First-principles data

| Formula | Functional | E − E_start [eV] |
|---|---|---|
| Si: silicon with 1 As, 1 F and 2 H added, and 2 Si removed, structure a40c29 | PBEsol | -0.91 |
| HfO2: polar orthorhombic HfO2 with 1 N added and 3 O removed, in charge state −1, structure 3508c7 | PBEsol | -0.37 |